ordered CdS0.8Te0.2 [I-4m2, tetragonal]
functional: LDA
remark: without LO-TO splitting
highest phonon wavenumber at q = 0 (without LO–TO splitting): 284 cm⁻¹

Br1 H1 O1 Rb2 [P21/m, monoclinic], ε_[001] = -1%, uniaxial
functional: PBEsol
remark: without LO-TO splitting
highest phonon wavenumber at q = 0 (without LO–TO splitting): 3641 cm⁻¹

As2 Se3 [C2/m, monoclinic]
functional: rVV10
remark: without LO-TO splitting
highest phonon wavenumber at q = 0 (without LO–TO splitting): 227 cm⁻¹

MgCdZn2Se4 [R3m]
functional: r2SCAN
remark: without LO-TO splitting
highest phonon wavenumber at q = 0 (without LO–TO splitting): 309 cm⁻¹

Ca1 Ge1 Te2 [R-3m, rhombohedral]
functional: PET-MAD-S 1.6 (machine-learned potential)
remark: without LO-TO splitting
highest phonon wavenumber at q = 0 (without LO–TO splitting): 196 cm⁻¹

ordered Cd0.5Hg0.5Te [R3m, rhombohedral]
functional: PET-OMAD-S (machine-learned potential)
remark: without LO-TO splitting
highest phonon wavenumber at q = 0 (without LO–TO splitting): 149 cm⁻¹

Al2 Mo1 Ti3 [P-3m1, trigonal]
functional: PET-OMat-S (machine-learned potential)
remark: without LO-TO splitting
highest phonon wavenumber at q = 0 (without LO–TO splitting): 354 cm⁻¹

Ca3 Ge1 O1 [Imma, orthorhombic]
functional: r2SCAN
remark: without LO-TO splitting
highest phonon wavenumber at q = 0 (without LO–TO splitting): 389 cm⁻¹

Mn3 Nb2 V1 [P4/mmm, tetragonal], (110) biaxial strain, ε∥ = +3%, ε⊥ = 0
functional: MACE-MPA-0 (machine-learned potential)
remark: without LO-TO splitting
highest phonon wavenumber at q = 0 (without LO–TO splitting): 238 cm⁻¹

Ir5 V3 [Amm2, orthorhombic]
functional: PET-OMat-S (machine-learned potential)
remark: without LO-TO splitting
highest phonon wavenumber at q = 0 (without LO–TO splitting): 265 cm⁻¹

C1 O3 Sb1 [R-3m, rhombohedral]
functional: r2SCAN+D3(BJ)
remark: without LO-TO splitting
highest phonon wavenumber at q = 0 (without LO–TO splitting): 1507 cm⁻¹

ordered Lu2Se2.5S0.5 [Pm, monoclinic]
functional: PBEsol
remark: without LO-TO splitting
highest phonon wavenumber at q = 0 (without LO–TO splitting): 286 cm⁻¹

Pd1 Zn2 [Fm-3m, cubic], with the lattice vectors of PdAl2
functional: MACE-MPA-0 (machine-learned potential)
remark: without LO-TO splitting
highest phonon wavenumber at q = 0 (without LO–TO splitting): 173 cm⁻¹

Au1 Ba2 Cu2 [R-3m, rhombohedral]
functional: PBEsol
remark: without LO-TO splitting
highest phonon wavenumber at q = 0 (without LO–TO splitting): 176 cm⁻¹

In1 S3 Sc1 [P21/m, monoclinic]
functional: r2SCAN+D3(BJ)
remark: without LO-TO splitting
highest phonon wavenumber at q = 0 (without LO–TO splitting): 386 cm⁻¹

Ca2 Ga3 Sr1 [P4/mmm, tetragonal]
functional: PBEsol
remark: without LO-TO splitting
highest phonon wavenumber at q = 0 (without LO–TO splitting): 185 cm⁻¹

Au1 Cu1 I4 Rb1 Tl1 [C2, monoclinic], ε_[100] = -0.5%, uniaxial
functional: PET-OMat-S (machine-learned potential)
remark: without LO-TO splitting
highest phonon wavenumber at q = 0 (without LO–TO splitting): 242 cm⁻¹

BaS2O6 [R3], on the lattice of CaS2O6
functional: HSE06+D3(BJ)
remark: without LO-TO splitting
highest phonon wavenumber at q = 0 (without LO–TO splitting): 1283 cm⁻¹

Ti3SSe5 [P3m1]
functional: r2SCAN+D3(BJ)
remark: without LO-TO splitting
highest phonon wavenumber at q = 0 (without LO–TO splitting): 357 cm⁻¹

Sc3 Zr1 [Pmm2, orthorhombic]
functional: PET-OMAD-S (machine-learned potential)
remark: without LO-TO splitting
highest phonon wavenumber at q = 0 (without LO–TO splitting): 201 cm⁻¹

Al1 Zr2 [I4/mcm, tetragonal], uniaxial strain ∥ [100]: +4.5%, transverse dimensions constant
functional: PBEsol
remark: without LO-TO splitting
highest phonon wavenumber at q = 0 (without LO–TO splitting): 376 cm⁻¹

SrPd2In [P63/mmc], +1% uniaxial strain along [11-20]
functional: r2SCAN
remark: without LO-TO splitting
highest phonon wavenumber at q = 0 (without LO–TO splitting): 184 cm⁻¹

ThSi2-type YSi2, -1.5% equibiaxial strain in (110)
functional: PBEsol
remark: without LO-TO splitting
highest phonon wavenumber at q = 0 (without LO–TO splitting): 461 cm⁻¹

Cs3RbLi2P2 [Pm], +3% uniaxial strain along [100]
functional: PBEsol
remark: without LO-TO splitting
highest phonon wavenumber at q = 0 (without LO–TO splitting): 499 cm⁻¹